Calculated properties

| formula | case | functional | remark | result |
|---|---|---|---|---|
| near-interfacial V_O defect with one S atom added, a-Al2O3 on a-InGaZn4O7 | in the amorphous Al2O3, 0.1 Å away from interface 1 | HSE | one site in one model; the glass itself may hold the carrier; the defect moves or rebonds away from this site; includes a wider rearrangement of the stack; its depth differs with its charge; this method missed its lab check | transition level above valence band of amorphous InGaZn4O7 (+2/0) 1.53 eV |
| N on O's site near the interface of amorphous HfO2 on amorphous InGaZn4O7 | 2.7 Å into the amorphous InGaZn4O7 from interface 1 | TASK | one site in one model; includes a wider rearrangement of the stack; the same calculation in HSE06 missed its lab check | transition level above valence band of amorphous InGaZn4O7 (+3/+2) 1.01 eV |